DFT results

r²SCAN run on O3-type NaCrS₂ finished: maximum atom-resolved spin moment = 3.070 μ_B; vs expt.: ordered moment = 2.48 μB (for Cr, powder neutron diffraction)